Simulation summary

Calculations on Cd$_2$SiGeAs$_4$ (space group No. 82) with GLLB-SC yield an electron band mass of 0.04 mₑ.